W3CrB4 (Imm2), (100) surface, 7.7 Å film by HSE06 => density of states within about 0.2 eV of the Fermi energy 0.446 states/eV per atom
(110) CaRhP surface (#109), thickness t = 10.2 Å by PBEsol => density of states within about 0.2 eV of the Fermi energy 0.436 states/eV per atom
Zr6VGa2 (P-62m), (10-10) surface, 6.5 Å film by optB88-vdW => density of states within about 0.2 eV of the Fermi energy 1.526 states/eV per atom
(100) Pt₇AlGe₂ surface (#139), thickness t = 7.9 Å by HSE06 => density of states within about 0.2 eV of the Fermi energy 0.366 states/eV per atom
(100) Y₄Al₂O surface (#139), thickness t = 6.8 Å by r2SCAN+rVV10 => density of states within about 0.2 eV of the Fermi energy 0.947 states/eV per atom
La₂AsTe (#166) by OFR2 => density of states within about 0.2 eV of the Fermi energy 0.464 states/eV per atom, ⟨v_F⟩ 5.098 10⁵ m/s
Ti₃MoPt (#63) by HSE06 => density of states within about 0.2 eV of the Fermi energy 0.526 states/eV per atom
(100) SrMgAg₅ surface (#119), thickness t = 3.6 Å by r²SCAN => density of states within about 0.2 eV of the Fermi energy 0.377 states/eV per atom
RhCo₄Al₅ (#123) by r²SCAN => density of states within about 0.2 eV of the Fermi energy 0.423 states/eV per atom
(100) FeRh₂Pt surface (#119), thickness t = 5.7 Å by r²SCAN => density of states within about 0.2 eV of the Fermi energy 0.933 states/eV per atom, DOS spin polarization near E_F -29.39 %, highest spin magnetic moment among all atomic sites 3.460 μB
dicobalt germanide, (100) film, approximately 7 Å thick, with Ni on the outermost Co sites by HSE06 => density of states within about 0.2 eV of the Fermi energy 0.198 states/eV per atom, DOS spin polarization near E_F 11.96 %, highest spin magnetic moment among all atomic sites 1.914 μB
(112̄0) La₂RhSe surface (#166), thickness t = 4.1 Å by HSE06 => density of states within about 0.2 eV of the Fermi energy 0.474 states/eV per atom